DFT results

Q: What does DFT-r2SCAN give for Ga2ZnSeS3 [Cm] (remark: doubtful)?
A: The mh* (harmonic average over directions) is 0.459 m_e.

Task: estimate the DFT-r2SCAN result for AlGaBAs3 [P3m1] (-3% biaxial strain in the (0001) plane).
Answer: strain perpendicular to the (0001) plane 1.228 %